Simulation summary

According to HSE06 on r2SCAN geometries, an O atom (bonded to 3 In and 1 Zn; 2.50 Å from the defect) at an O vacancy (charge +2; the missing O was bonded to 2 In and 1 Ga; nearest metals In at 2.6 Å, In at 2.6 Å, Zn at 2.8 Å, In at 2.9 Å and Ga at 3.1 Å) in a-InGaZnO4 obtained at a quenching rate of 270 K ps⁻¹ (remark: such values missed their lab check; a learned potential made the glass; the sign means little, as η is near 1) has a C_Q(¹⁷O) of 2.39 MHz.